| Formula | Symmetry | Theory | Extinction coefficient κ of the film at a wavelength of 365 nm | Optical constant n of the film at a wavelength of 365 nm |
|---|---|---|---|---|
| Hf2Zr3Ge4 | P21/c | r2SCAN, with independent particles | 2.29 | 3.00 |